Computed values

1. TiFe<sub>2</sub>B<sub>2</sub> (No. 139): r2SCAN + spin-orbit coupling orbital moment of Ti for a-axis magnetisation -0.014 μB, orbital moment of Fe for a-axis magnetisation 0.039 μB
2. CaCoPtGe<sub>2</sub> (No. 119): r²SCAN V<sub>zz</sub>(Co) -1.08 ×10²¹ V/m²
3. rubidium disilicate (No. 15), free holes: HSE06 + spin-orbit coupling (remark: The holes are so heavy that they may hop rather than move in bands, which the calculation assumes) maximum PF/τ at 300 K 5.2 ×10¹⁰ W/(m K² s), maximum PF/τ at 600 K 4.5 ×10¹⁰ W/(m K² s), maximum PF/τ at 900 K 4.7 ×10¹⁰ W/(m K² s)
4. Rb<sub>3</sub>Rh<sub>2</sub>O<sub>4</sub> (No. 63): r2SCAN shifted to the HSE06 gap refractive index at 589 nm 2.08